Calculated properties

* cubic GeO₃Ti: GW (G₀W₀@PBE) (remark: doubtful: the step to a band edge, which was taken from another method's bands, may not hold here) strong-absorption onset (α = 10 μm⁻¹) 3.870 eV, 589 nm reflectivity 24.23 %, n at 589 nm 2.939, n at 193 nm 2.355, Im(ñ) at 193 nm 2.433
* tetragonal N₈Na₄Nb₃Ta in P4̄: HSE06 strong-absorption onset (α = 10 μm⁻¹) 3.698 eV, 589 nm reflectivity 18.75 %, n at 589 nm 2.527, Im(ñ) at 589 nm 0.000, n at 193 nm 2.230, Im(ñ) at 193 nm 1.153
* rhombohedral Ag₃As₂Na₃ in R3̄m, on the lattice of Na3Ag3Sb2: r2SCAN strong-absorption onset (α = 10 μm⁻¹) 1.592 eV, 589 nm reflectivity 40.34 %, n at 589 nm 3.751, Im(ñ) at 589 nm 1.606, n at 193 nm 0.958, Im(ñ) at 193 nm 1.505
* trigonal Nb₂O₆Sr in P3̄1m: PBEsol strong-absorption onset (α = 10 μm⁻¹) 3.958 eV, 589 nm reflectivity 16.31 %, n at 589 nm 2.355, Im(ñ) at 589 nm 0.000, n at 193 nm 1.654, Im(ñ) at 193 nm 0.907